First-principles data

formula & space group & system & functional & remark & result \\
\hline
rhombohedral LaAlO3 & R-3c & W_i defect & r²SCAN with HSE06 band edges & a lower state may be missing; the guest may have taken a host atom's site; a further charge may be stable & highest stable charge state 6 e \\
4H-SiC & P63mc & Sc on Si's site next to a vacancy of Si, on the hexagonal site of Si and the quasi-cubic site of Si, net spin 3 μB at charge -2 and 2 μB at charge -3 & HISS & the same atoms are lower as another defect; the spin is unsure; the pair isn't bound at some charges; such values missed their lab check & vertical photoluminescence energy for electron capture at charge -2 0.20 eV; vertical optical ionization energy, electron to the conduction band, initial charge state -3 1.16 eV; vertical emission energy for radiative capture of a hole by the defect in charge state -3 2.52 eV; vertical hole photoionization energy of the defect in charge state -2 3.48 eV \\
regular aluminum–oxygen bond near the interface of Al2O3 on silicon(001) & - & 1.8 Å into the amorphous Al2O3 from interface 1, the upper (001) face of Si against Al2O3, total charge 0, reaction: Al-O + H2 → Al-H + H-O & HISS + transition-state theory with a kT/h prefactor & one path at one site in one model; not checked against measurements & decadic logarithm of the forward rate constant in 1/s, corrected for zero-point energy, at 125 °C -5.1; decadic logarithm of the forward rate constant in 1/s, corrected for zero-point energy, at 400 °C 2.5; log10 kr (s⁻¹, ZPE-corrected, T = 125 °C) 6.9; log10 kr (s⁻¹, ZPE-corrected, T = 400 °C) 9.6 \\
7.6×10²⁰ cm⁻³ Be-doped SiC (polytype 3C, F-43m, Si-site dopant fraction 1.56%) & - & periodic array of neutral dopants, at the undoped r2SCAN lattice, site symmetry 3m, no spin-orbit coupling & r2SCAN & not checked against measurements; another form is close in energy, and other methods may prefer it & height of the valence-band maximum (VBM) above the Fermi energy 0.048 eV; CBM position above EF 1.758 eV \\
Ru(0001), with a full layer of H in fcc hollows & - & band of the in-plane vibration of H bonded to three Ru (the lower in wavenumber of 2 such; 26 modes per cell), 1.0 nm² cell & PBEsol & not checked against measurements & IR intensity per cell from the dynamic dipole normal to the surface 0.1 km/mol \\
Pt(CH3)2(CO)2 adsorbed on Si-terminated PtSi(011) (axes b < a < c) precovered with 3.8 N(CH3)2 per nm² & - & 1.58 nm² cell & rev-vdW-DF2 & - & shortest Pt–Si bond length between adsorbate and surface 2.38 Å; shortest Pt-Pt bond length at the adsorbate/surface interface 3.08 Å; shortest C–Si bond length between adsorbate and surface 1.95 Å; longest intra-adsorbate Pt-C bond length 2.16 Å; longest intra-adsorbate C-O bond length 1.20 Å \\
organosilicate glass (SiCOH) with one methyl group to each Si (modelled as Si22C22O33H66) & - & reaction Si-O + H2S → Si-SH + H-O of one molecule with one Si-O bond, at one 1.61 Å bond picked as typical, with the attacked Si bonded to 3 O and 1 C, and the leaving O to 2 Si at an angle of 149° to the bond & r²SCAN+rVV10 & this method missed its lab check on reaction energies; the glass is a bond-switching model & Gibbs free energy of reaction at 25 °C with each gas at 1 bar 1.54 eV; Gibbs free energy of reaction at 400 °C with each gas at 1 bar 2.11 eV; Gibbs free energy of reaction at 900 °C with each gas at 1 bar 2.81 eV \\
gaseous PtMe(cod) & - & name: (1,5-cyclooctadiene)(methyl)platinum & binary-encounter-Bethe (BEB) theory on G0W0 levels//ωB97X-D3(BJ) & not checked against measurements & total electron-impact ionization cross section Q_ion(50 eV) 32.6 Å²; total electron-impact ionization cross section Q_ion(70 eV) 33.9 Å²; total electron-impact ionization cross section Q_ion(100 eV) 32.6 Å²; total electron-impact ionization cross section Q_ion(200 eV) 25.5 Å²; total electron-impact ionization cross section Q_ion(500 eV) 14.9 Å²; total electron-impact ionization cross section Q_ion(1000 eV) 8.98 Å² \\
cubic ZrN & Fm-3m & in shear on (111) along [1-10], other stresses relaxed & r2SCAN & - & deformation energy (21% strain in shear) 258.2 meV per atom; deformation energy (24.5% strain in shear) 331.5 meV per atom; deformation energy (28% strain in shear) 404.2 meV per atom; deformation energy (31.5% strain in shear) 471.5 meV per atom \\
O_i near the a-HfO2/a-In2O3 interface & - & 1.4 Å into the amorphous In2O3 from interface 1, bonded to 2 In + 1 O at charge +2, bonded to 4 In at charge -2, Fermi level at the VBM of amorphous In2O3, against O2 molecules & r2SCAN & one site in one model; its depth differs with its charge; not checked against measurements & defect formation energy in charge state +1 0.51 eV \\
O diffusion along the coincidence interface of Cu(001) with TiN(001) & - & matched at 13:9 surface cells, rotated by 33.7°, TiN strained by 1.5% and 1.5% & r2SCAN & this method missed its lab check; an idealized interface & energy penalty for substitutional occupancy by O relative to its most stable state there 0.00 eV; energy of interstitial O above the most favourable O configuration there 0.07 eV \\
β-Si3N4(0001) slab with 6.0 NH2 and 6.0 NH surface sites per nm² & - & reaction N-H* + N-Zr(C5H5)(NMe2)2* → (N)2Zr(C5H5)(NMe2)* + HNMe2 (later ligand exchange; following N-H* + ZrCp(NMe2)3 → N-Zr(C5H5)(NMe2)2* + HNMe2; the grafted Zr is bonded to one NH of the surface), 1.50 nm² cell & transition-state theory on r²SCAN+rVV10 & this method missed its lab check on barriers; may be largely strain & lg(k/s⁻¹) for passage through the transition state at 100 °C 3.5; lg(k/s⁻¹) for passage through the transition state at 200 °C 5.4; lg(k/s⁻¹) for passage through the transition state at 300 °C 6.6; lg(k/s⁻¹) for passage through the transition state at 400 °C 7.5 \\